Q: What does r2SCAN+SOC give for Ba10InAl10Pb in Pmm2?
A: The electronic density of states near the Fermi level (within about 0.4 eV) is 0.507 states/eV per atom.

Task: estimate the DFT-PBE result for Pb2ZrTiO6 in P4mm.
Answer: calculated band-gap energy 2.39 eV